{"compound": "Sc6B2TlSn", "space_group": "Fm-3m", "method": "DFT-LDA", "elastic Debye temperature θ_D [K]": 443.5}
{"compound": "ordered Cs0.5K0.5B3H3", "space_group": "F-43m", "method": "PET-OMat-S (machine-learned potential)", "elastic Debye temperature θ_D [K]": 234.0}
{"compound": "SnSeS", "space_group": "Imma", "method": "PBE+D3(BJ)", "elastic Debye temperature θ_D [K]": 249.8}
{"compound": "Sn4Ge8SeS3Te8", "space_group": "P3m1", "method": "PET-MAD-S 1.6 (machine-learned potential)", "elastic Debye temperature θ_D [K]": 205.9}